Computed values

amorphous InGaZnO4 (cooled at 270 K/ps), Zn atom (with a share of the trapped electrons; neighbours O at 1.85, 2.08 and 2.13 Å; nearest metal In at 2.53 Å; 4.87 Å from the defect) at interstitial H (charge -1; as a hydroxyl; nearest metals Zn at 2.1 Å, Ga at 2.3 Å, Ga at 2.5 Å, In at 2.9 Å and In at 3.2 Å); LAK on r²SCAN geometries (remark: such values missed their lab check; a learned potential made the glass; metals trap two of the electrons, and in HSE06 such forms are almost never as stable as charge +1; includes a lasting rearrangement of the glass); ⁶⁷Zn NMR quadrupolar coupling parameter C_Q: -29.3 MHz; quadrupole asymmetry parameter η: 0.47